G0W0 from HSE06 gives orthorhombic TlFeO3 [No. 62] (start: HSE06) a bandgap from single-shot GW on top of HSE06 of 1.78 eV, a minimum direct quasiparticle gap within a single spin channel (G_0W_0, HSE06 starting point) of 2.16 eV, an exchange splitting of the conduction band minimum from G0W0 on top of HSE06 of 0.00 eV and a VBM spin splitting (G0W0, HSE06 starting point) of 0.00 eV. G0W0 from HSE06 gives monoclinic ScV2O6 [No. 8] (start: HSE06) a bandgap from single-shot GW on top of HSE06 of 2.48 eV, a minimum direct quasiparticle gap within a single spin channel (G_0W_0, HSE06 starting point) of 2.49 eV, an exchange splitting of the conduction band minimum from G0W0 on top of HSE06 of 0.00 eV and a VBM spin splitting (G0W0, HSE06 starting point) of 0.00 eV.